Computed values

HfZrO<sub>4</sub> (HZO) (P-42<sub>1</sub>m), (001)-oriented surface, film thickness 19.3 Å
functional: DFT (r2SCAN)
electron affinity: 1.73 eV

BiSbTe<sub>3</sub>, 2D slab
functional: HSEsol
electron affinity: 4.49 eV